[r2SCAN] orthorhombic Mn5Co6Si (manganese cobalt silicide) (space group Immm, orthorhombic), (123) surface plane: surface energy = 2.45 J/m2
[r2SCAN+rVV10] orthorhombic Zn2AsBr (space group Pna2_1, orthorhombic), (110) surface plane: surface energy = 0.48 J/m2
[r2SCAN] orthorhombic Mg5Zn2O7 (magnesium zinc oxide) (space group Cmc2_1, orthorhombic), (100) surface plane, same orientation, cut at a different position: surface energy = 1.39 J/m2
[r2SCAN] cubic Li3Fe4Ir8Si (lithium iron iridium silicide) (space group Pm-3m, cubic), (210) surface plane: surface energy = 2.51 J/m2
[r2SCAN] tetragonal SnGe25Si14 (space group P-4, tetragonal), (210) surface plane (remark: may be polar): surface energy = 1.32 J/m2
[r2SCAN] hexagonal Ta6Sn3C4 (tantalum tin carbide) (space group P-6m2, hexagonal), (0001) surface plane: surface energy = 0.08 J/m2
[r2SCAN] trigonal MgAs2O6 (space group P-31m, trigonal), (10-11) surface plane: surface energy = 1.05 J/m2
[r2SCAN+rVV10] Pb2(BF4)F3 (space group R-3m), (11-23) surface, another cut (remark: perhaps lowered by a distortion): surface energy = 0.14 J/m2
[r2SCAN] Hf3Pt2CuInSn2 (space group Imm2), (130) surface: surface energy = 1.94 J/m2
[r2SCAN] Y2Hf2N3 (space group C2/m), (31-1) surface: surface energy = 1.32 J/m2
[r2SCAN+rVV10] Cu2HgSiTe3Se (space group Cm), (001) surface: surface energy = 0.44 J/m2
[r2SCAN+rVV10] tetragonal TiZnSb2 (titanium zinc antimonide) (space group I-42d, tetragonal), (101) surface plane (remark: perhaps lowered by a distortion): surface energy = 0.29 J/m2
[r2SCAN] monoclinic IrLiSi2O6 (space group C2/c, monoclinic), (100) surface plane: surface energy = 2.32 J/m2
[r2SCAN] Mn3Ga2Al (space group Cmmm), (151) surface: surface energy = 1.45 J/m2
[r2SCAN] MgV2O6 (space group C2/m), (111) surface: surface energy = 0.57 J/m2
[r2SCAN+rVV10] triclinic W2NiLa6O13Cl5 (space group P-1, triclinic), (100) surface plane: surface energy = 0.69 J/m2
[r2SCAN+rVV10] trigonal Ge3Si (space group P3m1, trigonal), (11-21) surface plane (remark: may be polar): surface energy = 1.41 J/m2
[r2SCAN] trigonal Ti7Si3N9 (space group P3m1, trigonal), (0001) surface plane: surface energy = 0.06 J/m2
[r2SCAN] B2 ReTi, (111) surface plane: surface energy = 3.07 J/m2
[r2SCAN+rVV10] K2MgCl4 (space group Fd-3m), (100) surface (remark: may be polar): surface energy = 0.65 J/m2
[r2SCAN] cubic Zr5Cu16Zn3 intermetallic (space group P-43m, cubic), (210) surface plane: surface energy = 1.80 J/m2
[r2SCAN] monoclinic NbTi15CuPb7O40 (space group Cm, monoclinic), (010) surface plane: surface energy = 0.84 J/m2
[PBEsol] orthorhombic WNiB (tungsten nickel boride) (space group Pnma, orthorhombic), (001) surface plane, non-spin-polarized: surface energy = 3.48 J/m2
[r2SCAN] Ti3VO6 (space group R-3), (01-18) surface: surface energy = 1.49 J/m2